Computed values

formula & space group & case & method & remark & result \\
\hline
titanium nitride (TiN) & Fm-3m & periodically ordered alloy containing 1 Ta_Ti per 8 Ti lattice sites, neutral Ti7TaN8 cell of symmetry Fm-3m, in tension along [100], other stresses relaxed & r2SCAN & - & volume change (at 15% tensile strain) 10.1 %; volume change (at 17.5% tensile strain) 11.7 % \\
corundum (alumina) & - & nickel interstitial, M_tot = 1 μ_B at q = +3, M_tot = 2 μ_B at q = +2 & r2SCAN & this method missed its lab check & transition level above valence band (+3/+2) 0.20 eV; transition level below conduction band (+3/+2) 6.95 eV \\
amorphous La2O3 with one added Co atom & - & net charge +3, Fermi energy at midgap, cell average over ground-state sites & r2SCAN & not checked against measurements; a learned potential made the glass; charge or spin leaves the guest in some cells; an electronic state is unsure; the glass settled further in some cells & solution energy (against bulk Co) 1.89 eV; solution energy (against a free Co atom) -2.73 eV \\
non-crystalline Ga-Zn oxide of metal composition Ga:Zn = 2:1 & - & O atom (bonded to 2 Ga and 1 Zn; 3.53 Å from the defect) at an O vacancy holding one H (charge +1; as H on metal; the missing O was bonded to 2 Ga and 1 Zn; nearest metals Ga at 2.1 Å, Zn at 2.4 Å, Ga at 2.5 Å, Ga at 2.6 Å and Zn at 3.2 Å) & r2SCAN & not checked against measurements; a learned potential made the glass; without the cell's charged background, about 0.2 eV higher per unit of positive charge; with the core hole its sign may differ & initial-state O 1s binding-energy shift (relative to its element's mean in the defect-free film) 0.68 eV; initial-state O 1s binding-energy shift (relative to the same atom without the defect) 0.25 eV \\
GaAs (F-43m) with Mn on 3.12% of the Ga sites (6.9×10²⁰ cm⁻³) & - & periodic array of neutral dopants, at the undoped r2SCAN lattice, site symmetry -43m & r2SCAN & the same calculation in HSE06 missed its lab check & change from spin-orbit coupling in the optical effective mass (undoped host with as many holes in rigid bands) 23 % \\
hydroxylated m-HfO2(-111) with 2.3 terminal and 2.3 bridging OH groups per nm² & - & band of the bend of OH bonded to two Hf (the higher in wavenumber of 2 such; 3 modes per cell) at the reacting site before the step O-H* + TaCl5 → O-TaCl4* + HCl, simulation cell of 1.3 nm² & PBEsol & not checked against measurements & infrared intensity (per cell, field normal to the surface) 1.4 km/mol \\
magnesium cadmium telluride Mg3CdTe4 & P-43m & substitutional chromium on the cadmium site, chemically ordered alloy & r²SCAN+rVV10 with HSE06 band edges & this method missed its lab check & highest stable charge 1 e; lowest stable charge -1 e \\
baddeleyite (zirconia) & - & substitutional technetium on the zirconium site, charge +2, spin 1/2, about C1 symmetry, nucleus: O with 1 Tc at 2.15 Å, 3 Zr at 2.18 to 2.31 Å and 2 O at 2.38 to 2.44 Å, 2.15 Å from the atom with the most spin & DD-PBE0 on HSE06 geometries & - & isotropic ¹⁷O hyperfine coupling a 2.11 MHz; axial ¹⁷O hyperfine coupling b (A∥ = a + 2b) 2.94 MHz; quadrupole coupling eQVzz/h of ¹⁷O -4.06 MHz; net spin on the atom (in its Voronoi cell) -0.005 electrons \\
O vacancy with 2 added H atoms near the monoclinic HfO2(001)/amorphous SiO2 interface & - & at a depth of 2.5 Å in monoclinic HfO2 from interface 1 & r2SCAN & one site in one model; not checked against measurements & binding energy (positive if bound) relative to 2 free H atoms (charge +2 before and after) 5.85 eV; binding energy (positive if bound) relative to 2 free H atoms (charge +1 before and after) 5.02 eV; binding energy (positive if bound) relative to 2 free H atoms (charge 0 before and after) 5.73 eV; binding energy (positive if bound) relative to 2 free H atoms (charge -1 before and after) 5.54 eV; binding energy (positive if bound) relative to 2 free H atoms (charge -2 before and after) 5.84 eV; binding energy (positive if bound) relative to 2 free H atoms (Fermi level at mid-gap of monoclinic HfO2) 5.85 eV \\
CH2CH2OH adsorbed on Ir(111) precovered with 7.8 Cl per nm² & - & 1.03 nm² cell & r²SCAN+rVV10//rev-vdW-DF2 & the same calculation in rev-vdW-DF2 missed its lab check on clean surfaces; the layer rearranges into a higher form than its reference, and a lower one may exist; the search may have missed a lower arrangement of the layer & formation energy (against CH4(g), H2O(g) and H2(g)) 2.13 eV; change in adsorption energy from the clean surface (positive if weaker) 1.02 eV \\
AlN(10-10) with NH2 singly capping each uppermost Al and H singly capping each uppermost N, at an adsorbed HF loading of 6.5 per nm² & - & removal of one surface atom as NH3(g), cell area 0.93 nm² & rev-vdW-DF2//r²SCAN+rVV10 & not checked against measurements; an upper bound & removal energy (at the easiest site found, with any ligands taken from the surface) 0.28 eV \\
tantalum nitride Ta5N6 & P6_3/mcm & gold interstitial & r2SCAN & not checked against measurements; the ideal crystal is unstable in this method & solution energy (against bulk Au) 5.96 eV \\
anatase TiO2 supercell of 16 formula units with 2 La and 1 W substituting for Ti & - & most stable configuration found, fully relaxed cell, P1 symmetry & r²SCAN+rVV10 & not checked against measurements & mean bond length of Ti 1.936 Å; shortest bond of Ti 1.757 Å; effective coordination number of Ti 5.6; largest displacement of Ti from its ideal site 0.44 Å; mean bond length of W 1.889 Å; shortest bond of W 1.777 Å \\
reaction Al(N(CH3)2)* + H* → Al* + HN(CH3)2* on Al/Cu-terminated η2-CuAl(001) (axes b < c < a) & - & - & RPBE//rev-vdW-DF2 & this method puts whole depositions too far uphill & reaction energy (each species adsorbed separately) 0.04 eV \\
carbon substituted for silicon near the interface of Al2O3 with the (0001) face of 4H-SiC & - & 1.0 Å into 4H-SiC from interface 1, the Si face (0001) against Al2O3, site bonded to 3 C + 1 O & TASK & one site in one model; includes a wider rearrangement of the stack; not converged with the cell's size; an unsure charge correction; the same calculation in HSE06 missed its lab check & transition level above valence band of 4H-SiC (0/-2) 2.24 eV \\
amorphous In-Ga oxide (In:Ga = 1:2) & - & Ga atom (bonded to 5 O; to 4 O without the defect; 3.81 Å from the defect) at interstitial H (charge +1; as a hydroxyl; nearest metals Ga at 2.5 Å, Ga at 2.6 Å, Ga at 2.8 Å, Ga at 2.9 Å and In at 3.1 Å) & r2SCAN & such values missed their lab check; a learned potential made the glass; includes a lasting rearrangement of the glass & quadrupole coupling C_Q of ⁷¹Ga -17.0 MHz; field-gradient asymmetry η 0.87 \\